First-principles data

Ba1 Ge2 Hf1 O7 in C2, #5
functional: r2SCAN meta-GGA
electron mass (at 22° from the normal to the ab plane): 0.41 m_e
electron mass (at 8° from [10−1]): 0.47 m_e
electron mass (along b): 0.49 m_e

(NH4)4P4S8·2H2O in Pbam, #55
functional: r2SCAN+rVV10
electron mass (along c): 2.0 m_e
electron mass (along a): 2.8 m_e
electron mass (along b): 8.1 m_e